Computed values

Task: estimate the r²SCAN result for MgTaCo₂ in Fm3̄m (on the lattice of MgTaIr2).
Answer: density of states within about 0.2 eV of the Fermi energy 0.720 states/eV per atom, mean Fermi velocity ⟨vF⟩ 2.781 10⁵ m/s, DOS spin polarization near EF -4.66 % and largest atomic spin magnetic moment 1.072 μ_B

Task: estimate the MACE-MPA-0 (machine-learned potential) result for MnAu₆Li in C2/m.
Answer: lowest zone-centre optic mode frequency (negative when imaginary) 44.66 cm-1

Task: estimate the HSE06 result for Ru₃Co₄Sn₂ in P3̄m1 (on the lattice of Fe3Co4Sn2).
Answer: calculated Eg 0.00 eV

Task: estimate the PBEsol result for gallium antimonate in C2/m.
Answer: V/N 12.6 A^3/atom

Task: estimate the LDA result for K3FeO4 in I4/mmm (remark: doubtful: it includes the strain energy of another functional's geometry).
Answer: ΔEf -1.56 eV atom⁻¹

Task: estimate the HSEsol result for LiCa₂AgCl₆ in R3 (at 0.5 GPa).
Answer: calculated Eg 5.13 eV

Q: What does PBEsol give for SrSnTi₂O₆ in R3?
A: The elastic stiffness constant C13 is 53.26 GPa, the elastic stiffness constant C33 is 69.82 GPa, the elastic stiffness constant C44 is 38.79 GPa, the Voigt-Reuss-Hill Poisson ratio ν_VRH is 0.295, the longitudinal acoustic velocity (polycrystalline average) is 5.331 km s⁻¹ and the polycrystalline transverse sound velocity is 2.875 km s⁻¹.

Task: estimate the HSE06+D3(BJ) result for ZrSn₂Se₆ in P3̄m1.
Answer: calculated Eg 1.11 eV